In the lab, MgHg2 (I4/mmm) shows a = 3.83, c = 8.781 Å (C11b).
Q: What does DFT-PBE give for MgHg2 (space group I4/mmm)?
A: The lattice parameter along the a axis is 3.909 Å, the unit-cell edge length c is 8.944 Å, the density is 10.34 g/cm^3, the average nearest-neighbor distance is 2.981 Å and the shortest interatomic distance is 2.981 Å.

Q: What does DFT-PBE give for Ge5SiN8 (space group Pm)?
A: The lattice parameter along the a axis is 8.034 Å, the lattice constant b is 3.079 Å and the unit-cell edge length c is 8.048 Å.

Task: estimate the PBE+D3(BJ) result for Sn2TeS2Se (space group Cm).
Answer: lattice parameter along the a axis 13.72 Å, lattice constant b 3.838 Å, unit-cell edge length c 6.589 Å, density 5.545 g/cm^3, average nearest-neighbor distance 2.658 Å and angle between the a and c axes of the conventional cell 118.7 °

Task: estimate the DFT-PBEsol result for TiMoPt2Ni2 (space group Cm).
Answer: lattice parameter along the a axis 8.853 Å, lattice constant b 2.733 Å, unit-cell edge length c 7.327 Å, density 13.40 g/cm^3, average nearest-neighbor distance 2.621 Å and angle between the a and c axes of the conventional cell 114.4 °

Q: What does DFT-PBEsol give for SnSi4C5 (space group Cm)?
A: The lattice parameter along the a axis is 10.52 Å, the lattice constant b is 3.167 Å and the unit-cell edge length c is 7.782 Å.

Q: What does PBE+D3(BJ) give for SnPtS2Te2 (space group P3m1)?
A: The lattice parameter along the a axis is 3.900 Å, the unit-cell edge length c is 10.44 Å, the density is 7.643 g/cm^3, the average nearest-neighbor distance is 2.661 Å and the average bond length from Te to its 3 closest atoms is 2.763 Å.

Task: estimate the PBE+D3(BJ) result for Te_Se (site 1 of 3) in Pt2SSe3 (space group P3m1) (1 of 12 replaced).
Answer: lattice parameter along the a axis 3.743 Å, unit-cell edge length c 9.605 Å, average bond length at the dopant site (3 nearest neighbors) 2.632 Å and volume change per atom 1.623 %

Task: estimate the DFT-PBE result for In2PSb (space group Cm).
Answer: lattice parameter along the a axis 14.72 Å, lattice constant b 4.446 Å, unit-cell edge length c 7.726 Å, density 5.101 g/cm^3, average nearest-neighbor distance 2.657 Å and angle between the a and c axes of the conventional cell 100.1 °